| Compound | Symmetry | Theory | Result |
|---|---|---|---|
| Zn₂Ni₉Y | R3̄m, no. 166 | DFT (r2SCAN) | plasma energy 3.49 eV; square root of the mean-square Fermi velocity 2.89 ×10⁵ m/s; electrical resistivity times electron MFP 13.6 ×10⁻¹⁶ Ω m²; minimum plasma frequency 2.97 eV; maximum plasma frequency 3.73 eV; product of resistivity and electron mean free path along the most favourable axis 12.3 ×10⁻¹⁶ Ω m² |
| Ti2CuAl | P4/mmm | DFT (r2SCAN) | plasma energy 4.58 eV; square root of the mean-square Fermi velocity 4.82 ×10⁵ m/s; electrical resistivity times electron MFP 12.0 ×10⁻¹⁶ Ω m²; minimum plasma frequency 3.47 eV; maximum plasma frequency 5.05 eV; product of resistivity and electron mean free path along the most favourable axis 10.1 ×10⁻¹⁶ Ω m² |
| Ga₃La₂ | Cmcm, no. 63 | DFT (r2SCAN) | plasma energy 2.27 eV; square root of the mean-square Fermi velocity 3.37 ×10⁵ m/s; electrical resistivity times electron MFP 33.4 ×10⁻¹⁶ Ω m²; minimum plasma frequency 1.80 eV; maximum plasma frequency 2.99 eV; product of resistivity and electron mean free path along the most favourable axis 19.9 ×10⁻¹⁶ Ω m² |
| Zn₃PdIr₂Zr₃ | P6̄2m, no. 189 | DFT (r2SCAN) | plasma energy 3.92 eV; square root of the mean-square Fermi velocity 3.99 ×10⁵ m/s; electrical resistivity times electron MFP 13.7 ×10⁻¹⁶ Ω m²; minimum plasma frequency 3.22 eV; maximum plasma frequency 5.04 eV; product of resistivity and electron mean free path along the most favourable axis 8.65 ×10⁻¹⁶ Ω m² |
| Tm3InN | Pm-3m | DFT (r2SCAN) | plasma energy 3.34 eV; square root of the mean-square Fermi velocity 4.94 ×10⁵ m/s; electrical resistivity times electron MFP 21.8 ×10⁻¹⁶ Ω m² |
| SnRh₄Sb₃ | Pm, no. 6 | DFT (r2SCAN) | plasma energy 3.11 eV; square root of the mean-square Fermi velocity 4.00 ×10⁵ m/s; electrical resistivity times electron MFP 24.3 ×10⁻¹⁶ Ω m²; minimum plasma frequency 2.60 eV; maximum plasma frequency 3.89 eV; product of resistivity and electron mean free path along the most favourable axis 17.6 ×10⁻¹⁶ Ω m² |
| Pd9Bi2Te | P4/mmm | DFT (r2SCAN) | plasma energy 3.49 eV; square root of the mean-square Fermi velocity 2.91 ×10⁵ m/s; electrical resistivity times electron MFP 14.0 ×10⁻¹⁶ Ω m²; minimum plasma frequency 3.46 eV; maximum plasma frequency 3.54 eV; product of resistivity and electron mean free path along the most favourable axis 13.7 ×10⁻¹⁶ Ω m² |
| YPtGa6 | P4/mmm | DFT (r2SCAN) | plasma energy 5.04 eV; square root of the mean-square Fermi velocity 8.24 ×10⁵ m/s; electrical resistivity times electron MFP 17.1 ×10⁻¹⁶ Ω m²; minimum plasma frequency 3.95 eV; maximum plasma frequency 5.50 eV; product of resistivity and electron mean free path along the most favourable axis 14.7 ×10⁻¹⁶ Ω m² |
| RhPtTe₆ | R3̄, no. 148 | r2SCAN+rVV10 | plasma energy 3.81 eV; square root of the mean-square Fermi velocity 5.77 ×10⁵ m/s; electrical resistivity times electron MFP 20.9 ×10⁻¹⁶ Ω m²; minimum plasma frequency 3.16 eV; maximum plasma frequency 4.86 eV; product of resistivity and electron mean free path along the most favourable axis 13.7 ×10⁻¹⁶ Ω m² |
| NiCoZrHf | F4̄3m, no. 216 | DFT (r2SCAN) | plasma energy 4.33 eV; square root of the mean-square Fermi velocity 3.89 ×10⁵ m/s; electrical resistivity times electron MFP 10.7 ×10⁻¹⁶ Ω m²; spin polarization P of the electric current 7 % |
| AuFe₃N | Pm3̄m, no. 221 | DFT (r2SCAN) | plasma energy 3.32 eV; square root of the mean-square Fermi velocity 3.18 ×10⁵ m/s; electrical resistivity times electron MFP 17.0 ×10⁻¹⁶ Ω m²; spin polarization P of the electric current 19 % |
| Sn₂Ni₃As₂ | R3̄m, no. 166 | DFT (r2SCAN) | plasma energy 3.97 eV; square root of the mean-square Fermi velocity 3.93 ×10⁵ m/s; electrical resistivity times electron MFP 13.5 ×10⁻¹⁶ Ω m²; minimum plasma frequency 3.90 eV; maximum plasma frequency 4.09 eV; product of resistivity and electron mean free path along the most favourable axis 13.5 ×10⁻¹⁶ Ω m² |
| Ni₈P | I4/mmm, no. 139 | DFT (r2SCAN) | plasma energy 4.56 eV; square root of the mean-square Fermi velocity 3.16 ×10⁵ m/s; electrical resistivity times electron MFP 8.47 ×10⁻¹⁶ Ω m²; minimum plasma frequency 4.50 eV; maximum plasma frequency 4.67 eV; product of resistivity and electron mean free path along the most favourable axis 7.77 ×10⁻¹⁶ Ω m² |
| AuY₄S₂ | Cmcm, no. 63 | DFT (r2SCAN) | plasma energy 2.34 eV; square root of the mean-square Fermi velocity 3.33 ×10⁵ m/s; electrical resistivity times electron MFP 32.5 ×10⁻¹⁶ Ω m²; minimum plasma frequency 1.68 eV; maximum plasma frequency 3.21 eV; product of resistivity and electron mean free path along the most favourable axis 19.7 ×10⁻¹⁶ Ω m² |
| In₄AuCu₂ | R3̄m, no. 166 | DFT (r2SCAN) | plasma energy 7.55 eV; square root of the mean-square Fermi velocity 11.8 ×10⁵ m/s; electrical resistivity times electron MFP 10.5 ×10⁻¹⁶ Ω m²; minimum plasma frequency 6.67 eV; maximum plasma frequency 7.95 eV; product of resistivity and electron mean free path along the most favourable axis 9.51 ×10⁻¹⁶ Ω m² |
| Ga₂PdYb | Cmcm, no. 63 | DFT (r2SCAN) | plasma energy 4.27 eV; square root of the mean-square Fermi velocity 3.82 ×10⁵ m/s; electrical resistivity times electron MFP 11.2 ×10⁻¹⁶ Ω m²; minimum plasma frequency 4.05 eV; maximum plasma frequency 4.57 eV; product of resistivity and electron mean free path along the most favourable axis 10.6 ×10⁻¹⁶ Ω m² |
| Ir₂Sr₂O₇ | Imma, no. 74 | DFT (r2SCAN) | plasma energy 1.24 eV; square root of the mean-square Fermi velocity 1.34 ×10⁵ m/s; electrical resistivity times electron MFP 50.6 ×10⁻¹⁶ Ω m²; minimum plasma frequency 0.78 eV; maximum plasma frequency 1.82 eV; product of resistivity and electron mean free path along the most favourable axis 28.3 ×10⁻¹⁶ Ω m² |
| GaNiCoFe | F4̄3m, no. 216 | DFT (r2SCAN) | plasma energy 6.77 eV; square root of the mean-square Fermi velocity 6.81 ×10⁵ m/s; electrical resistivity times electron MFP 9.87 ×10⁻¹⁶ Ω m²; spin polarization P of the electric current 89 % |
| CuSc₂N | Cmcm, no. 63 | DFT (r2SCAN) | plasma energy 1.80 eV; square root of the mean-square Fermi velocity 1.72 ×10⁵ m/s; electrical resistivity times electron MFP 31.4 ×10⁻¹⁶ Ω m²; minimum plasma frequency 1.68 eV; maximum plasma frequency 1.96 eV; product of resistivity and electron mean free path along the most favourable axis 25.8 ×10⁻¹⁶ Ω m² |
| Ni₂Ca₂Si | Immm, no. 71 | DFT (r2SCAN) | plasma energy 4.68 eV; square root of the mean-square Fermi velocity 5.49 ×10⁵ m/s; electrical resistivity times electron MFP 13.8 ×10⁻¹⁶ Ω m²; minimum plasma frequency 1.49 eV; maximum plasma frequency 7.68 eV; product of resistivity and electron mean free path along the most favourable axis 5.45 ×10⁻¹⁶ Ω m² |
| Ni₂Zr₂Hf₃ | C2/m, no. 12 | DFT (r2SCAN) | plasma energy 2.83 eV; square root of the mean-square Fermi velocity 2.80 ×10⁵ m/s; electrical resistivity times electron MFP 18.2 ×10⁻¹⁶ Ω m²; minimum plasma frequency 2.32 eV; maximum plasma frequency 3.36 eV; product of resistivity and electron mean free path along the most favourable axis 13.0 ×10⁻¹⁶ Ω m² |
| CuZrSc | Fmmm, no. 69 | DFT (r2SCAN) | plasma energy 2.56 eV; square root of the mean-square Fermi velocity 3.17 ×10⁵ m/s; electrical resistivity times electron MFP 25.2 ×10⁻¹⁶ Ω m²; minimum plasma frequency 2.27 eV; maximum plasma frequency 2.83 eV; product of resistivity and electron mean free path along the most favourable axis 21.8 ×10⁻¹⁶ Ω m² |
| AgNi₂Y₂ | P4/mbm, no. 127 | DFT (r2SCAN) | plasma energy 3.41 eV; square root of the mean-square Fermi velocity 3.44 ×10⁵ m/s; electrical resistivity times electron MFP 16.0 ×10⁻¹⁶ Ω m²; minimum plasma frequency 3.36 eV; maximum plasma frequency 3.51 eV; product of resistivity and electron mean free path along the most favourable axis 14.9 ×10⁻¹⁶ Ω m² |
| GaPt₈Fe₂ | C2/m, no. 12 | DFT (r2SCAN) | plasma energy 3.48 eV; square root of the mean-square Fermi velocity 3.20 ×10⁵ m/s; electrical resistivity times electron MFP 16.2 ×10⁻¹⁶ Ω m²; minimum plasma frequency 3.22 eV; maximum plasma frequency 3.65 eV; product of resistivity and electron mean free path along the most favourable axis 13.8 ×10⁻¹⁶ Ω m² |